First-principles data

Al<sub>5</sub>As<sub>2</sub>Bi<sub>2</sub>N in R3m was studied in r2SCAN meta-GGA, where its formation energy equals -0.1 eV/atom. YCuCoP2 in I-4m2 was studied in DFT (PBEsol), where its formation energy equals -0.9 eV/atom.